Calculated properties

Q: What does r²SCAN give for BaSrSbVO6 (F-43m) (remark: doubtful: it includes the strain energy of another functional's geometry)?
A: The mixing energy relative to Ba₂SbVO₆ and Sr₂SbVO₆ in the Fm3̄m structure is 8.001 meV per atom.